Compound & Space group & Theory & Result \\
\hline
perovskite manganese metastannate & No. 62 & r²SCAN+U & effective mass of electrons 0.30 m_e \\
BaSr2CaNi & P4/mmm & r²SCAN & μ_Ba 0.15 μB; μ_Ca -0.03 μB; μ_Ni 0.36 μB \\
Ba₂SnIr₃O₁₂ & No. 5 & r²SCAN shifted to the HSE06 gap & refractive index in the long-wavelength limit 3.34; ion-clamped dielectric constant 11.2; optical constant n at 589 nm 2.20; optical anisotropy Δn in the long-wavelength limit 1.032; Δn(589 nm) 0.348; optical absorption edge at 1 μm⁻¹ (direct transitions only) 1.12 eV \\
ordered ZrSb₀.₅As₀.₅ & No. 160 & r²SCAN & abs. cross section per particle volume (small sphere in water, 400–700 nm) 14 μm²/μm³; abs. cross section per particle volume (small sphere in water, 700–1350 nm) 5.0 μm²/μm³ \\
BaEu₂Ti₂O₇ & No. 139 & r²SCAN shifted to the HSE06 gap & refractive index in the long-wavelength limit 3.60; ion-clamped dielectric constant 13.0; optical constant n at 589 nm 1.45; optical anisotropy Δn in the long-wavelength limit 0.629; Δn(589 nm) 0.581; optical absorption edge at 1 μm⁻¹ (direct transitions only) 0.78 eV \\
Zn₂NiIrO₆ & No. 14 & r²SCAN+U & CB effective mass me* at 8° from the a* direction 2.5 m_e; me*[010] 4.2 m_e; effective electron mass at 8° to the c direction 4.9 m_e \\
Cs₂MgU₂S₆ & No. 12 & r²SCAN+rVV10 & 6d-projected local density of states at the Fermi level per eV per uranium atom 0.049; 5f-projected local density of states at the Fermi level per eV per uranium atom 0.90; 3p-projected local density of states at the Fermi level per eV per sulfur atom 0.034 \\
YRh₂Pt & No. 166 & r²SCAN & perceptual lightness L* 83; CIELAB a* 1; CIE 1976 b* coordinate 3; colour coordinate C* (CIELAB) 3 \\
Ba₈CuSi₁₆ & No. 6 & r²SCAN & N(EF) 0.16 per eV per atom \\
Cs₃In₂H₄ & No. 15 & r²SCAN+rVV10 & mean Bader charge on cesium atoms 0.74 e; mean Bader charge on indium atoms -0.01 e; mean Bader charge on hydrogen atoms -0.55 e \\
TlYSe2 & R-3m & r²SCAN+rVV10 & bulk elastic modulus 46 GPa \\
SmMn₇O₁₂ & No. 204 & r²SCAN+U & perceptual lightness L* 38; CIELAB a* -7; CIE 1976 b* coordinate -7; colour coordinate C* (CIELAB) 10 \\